DFT results

| Crystal | Symmetry | System | Theory | Computed band gap [eV] | measured |
|---|---|---|---|---|---|
| quartz (SiO2) | P3_121, trigonal | (0001) facet, 7.3 Å thick film | HSE06@PBE | 5.5 | bulk SiO2 (quartz, P3121): band gap = 9.0 eV (approximate) |